First-principles data

When the 24 In atoms in a-InGaZnO4 model prepared by cooling at 270 K/ps (non-defective cell, melt-quench realization 5) is calculated with r²SCAN with semicore states (remark: such values missed their lab check, which had only other elements; a learned potential made the glass), the mean absolute ¹¹⁵In quadrupolar coupling constant C_Q over all sites is 237 MHz, the mean abs(C_Q) of ¹¹⁵In (14 sites, In–O CN = 5) is 261 MHz and the mean abs(C_Q) of ¹¹⁵In (9 sites, In–O CN = 6) is 191 MHz.